{"compound": "GaV3O9", "space_group": "C2/c", "method": "r2SCAN+U", "magnetic moment [μB per atom]": 0.0}